Q: What does hybrid DFT (HSE06) give for Ta3Cs2I5Br4 (space group C2/m)?
A: The theoretical energy band gap is 1.71 eV.